DFT results

Ta₃Nb₂W₅ (#10), neutral Nb on the W site (Nb_W) (next to 2 Nb, 2 Ta and 4 W), 40-atom supercell by rev-vdW-DF2 -> DOS within ~0.4 eV of EF 0.789 states/eV per atom
Hf₂Ta₂C₃N (#47), neutral C vacancy (V_C) (next to 4 Hf and 2 Ta), 32-atom supercell by r2SCAN+SOC -> DOS within ~0.4 eV of EF 0.264 states/eV per atom
Hf₄CuZn (#123) by BEEF-vdW -> DOS within ~0.4 eV of EF 0.699 states/eV per atom
Pt₂PdAu₉ (#123), substitutional Zn on the Au site (Zn_Au) (site 2 of 4), 1-in-18 replacement by r2SCAN+D3(BJ)+SOC -> DOS within ~0.4 eV of EF 0.357 states/eV per atom
La₃TiAl₂O₉ (#65), neutral O vacancy (V_O) (site 2 of 4), 30-atom supercell by PBEsol -> DOS within ~0.4 eV of EF 0.250 states/eV per atom, spin polarisation in the vicinity of the Fermi level 32.79 %, total magnetic moment per cell 1.926 μB, largest atomic spin magnetic moment 0.560 μB
W₃Si₅C₈ (#8) by HSE12 -> DOS within ~0.4 eV of EF 0.133 states/eV per atom
MgCu₃Zn₉ (#2), neutral Mg on the Cu site (Mg_Cu) (next to 2 Cu and 8 Zn), 26-atom supercell by HSEsol -> DOS within ~0.4 eV of EF 0.263 states/eV per atom
MoTaS₄ (#187) by vdW-DF-cx -> DOS within ~0.4 eV of EF 0.347 states/eV per atom
ScPt₂Zn (#194), neutral Sc on the Pt site (Sc_Pt), 32-atom supercell by PBEsol -> DOS within ~0.4 eV of EF 0.460 states/eV per atom
Sc₄Rh₂CoZn (#166), substitutional Ti on the Sc site (Ti_Sc) (next to 1 Co, 4 Rh, 6 Sc and 3 Zn), 1-in-16 replacement by PBEsol -> DOS within ~0.4 eV of EF 0.566 states/eV per atom
KSr₂Nb₃O₉ (#164) by BEEF-vdW -> DOS within ~0.4 eV of EF 0.215 states/eV per atom
Hf₂Zr₁₆Zn₃N₃ (#1), short dopant–dopant distance by r2SCAN -> DOS within ~0.4 eV of EF 0.755 states/eV per atom, pair interaction energy E_int (negative values indicate attraction) -0.054 eV
Sc₂Ir₅B₄ (#69), neutral B vacancy (V_B), 33-atom supercell by HSE06 -> DOS within ~0.4 eV of EF 0.180 states/eV per atom
ZrTiSeTe3 (Pm), In substituting for Ti, 1 in 4 by LDA -> DOS within ~0.4 eV of EF 0.381 states/eV per atom
Ba₂Pd₄SbBi₃ (#21), substitutional Pb on the Bi site (Pb_Bi) (4-fold site), 1-in-9 replacement by SG4 -> DOS within ~0.4 eV of EF 0.540 states/eV per atom
Ti₃Rh₂Pt₂ (#12), substitutional Zn on the Pt site (Zn_Pt), 1-in-8 replacement by BEEF-vdW -> DOS within ~0.4 eV of EF 0.903 states/eV per atom
V5Mo3 (P4/mmm), Hf substituting for Mo (site 2 of 2), 1 in 12 by HSEsol -> DOS within ~0.4 eV of EF 0.898 states/eV per atom
Nb2WS6 (C2/m) by r2SCAN -> DOS within ~0.4 eV of EF 0.313 states/eV per atom
Y₂RhNi₃Ga₄ (#21) by optPBE-vdW -> DOS within ~0.4 eV of EF 0.623 states/eV per atom
ZrTaNb₆ (#38) by OFR2 -> DOS within ~0.4 eV of EF 1.450 states/eV per atom
Pt₂GeSi (#26) by HSE06 -> DOS within ~0.4 eV of EF 0.202 states/eV per atom
Cu3NiTe4 (P-43m) by HSEsol -> DOS within ~0.4 eV of EF 0.498 states/eV per atom
awaruite (Ni₃Fe) by TM -> DOS within ~0.4 eV of EF 0.772 states/eV per atom, spin polarisation in the vicinity of the Fermi level -62.47 %, largest atomic spin magnetic moment 2.921 μB [lab value: ordered moment = 2.97 μB (Cu3Au type (L1_2), for Fe, 298 K, neutron diffraction and magnetization)]
NbRh (#123) by optB86b-vdW -> DOS within ~0.4 eV of EF 0.881 states/eV per atom
BaPtP₂ (#10), neutral Ba vacancy (V_Ba), 32-atom supercell by optPBE-vdW -> DOS within ~0.4 eV of EF 0.291 states/eV per atom
Ca₆MgGa (#139) by r2SCAN -> DOS within ~0.4 eV of EF 0.788 states/eV per atom
Ba₂Ag₄SnGe₃ (#115), neutral Ba vacancy (V_Ba), 30-atom supercell by HSE12 -> DOS within ~0.4 eV of EF 0.416 states/eV per atom
Sr₂Pt₄Si₃ (#5), neutral Pt vacancy (V_Pt) (4-fold site), 36-atom supercell by HSE06 (remark: doubtful: the cells may differ in a second way, such as a distortion that only some of them made, so their differences needn't come from the stated change) -> DOS within ~0.4 eV of EF 0.363 states/eV per atom
Cu2STe (P4mm), Br substituting for S, 12.5% Br by rev-vdW-DF2 -> DOS within ~0.4 eV of EF 0.581 states/eV per atom
Hf5Zr2N2 (C2/m), B substituting for N, 1 in 8 by r2SCAN+D3(BJ) -> DOS within ~0.4 eV of EF 0.824 states/eV per atom
TaNbRu₅Co (#123), substitutional Ni on the Co site (Ni_Co), 1-in-4 replacement by PBEsol -> DOS within ~0.4 eV of EF 1.079 states/eV per atom
Sr₄In₂N (#141) by r2SCAN+SOC -> DOS within ~0.4 eV of EF 0.423 states/eV per atom